Computed values

We ran DFT-LDA on the (001) facet of Ca2IrSr [Cmcm, no. 63] (9.2 Å thick) and found that its average DOS within approximately ±0.2 eV of the Fermi level is 0.408 states/eV per atom.
When Ba2IrO4 [I4/mmm, no. 139] is calculated with r2SCAN meta-GGA, the average DOS within approximately ±0.4 eV of the Fermi level is 0.456 states/eV per atom.
When the (11-20) facet of CNNb2 [P6_3/mmc, no. 194] (7.8 Å thick) is calculated with r2SCAN meta-GGA, the γ_surf is 2.55 J/m².
We ran r2SCAN meta-GGA on B4CoNi8Pd2Pt [Cm, no. 8] and found that its average DOS within approximately ±0.4 eV of the Fermi level is 0.692 states/eV per atom, its spin polarization near EF is -15.63 %, its highest spin magnetic moment among all atomic sites is 1.812 μ_B and its alloy formation enthalpy from the Amm2 parent compounds PdPtNi4B2 and CoPdNi4B2 is -7.440 meV atom⁻¹.